Simulation summary

GGA-PBE gives Ti2MoAl (Fm-3m, No. 225) (remark: without LO-TO splitting) a highest zone-center phonon frequency of 329 cm⁻¹. GGA-PBEsol gives KO3Br (R3m, No. 160) (remark: without LO-TO splitting) a highest zone-center phonon frequency of 770 cm⁻¹. MACE-MPA-0 (machine-learned potential) gives Sn2PbSi (P21/m, No. 11) (remark: without LO-TO splitting) a highest zone-center phonon frequency of 265 cm⁻¹. PET-MAD-S 1.6+D3(BJ) (machine-learned potential) gives CdTeMoO6 (P-421m, No. 113) ((001) in-plane biaxial strain of +2%, no out-of-plane cell relaxation) (remark: without LO-TO splitting) a highest zone-center phonon frequency of 943 cm⁻¹. GGA-PBEsol gives ordered Ga0.5Al0.5P (P-4m2, No. 115) ((100) in-plane biaxial strain of -2.4%, no out-of-plane cell relaxation) (remark: without LO-TO splitting) a highest zone-center phonon frequency of 465 cm⁻¹. GGA-PBEsol predicts that CuAu-I-type GaAs0.5Sb0.5 (remark: without LO-TO splitting) has a highest zone-center phonon frequency of 238 cm⁻¹. MACE-MPA-0 (machine-learned potential) predicts that cubic CsPbF3 (Pm-3m, No. 221) (biaxial ε∥ = -1%, (001) plane) (remark: without LO-TO splitting) has a highest zone-center phonon frequency of 165 cm⁻¹. MACE-MPA-0 (machine-learned potential) gives HfSnS4 (P-4m2, No. 115) (remark: without LO-TO splitting) a highest zone-center phonon frequency of 302 cm⁻¹.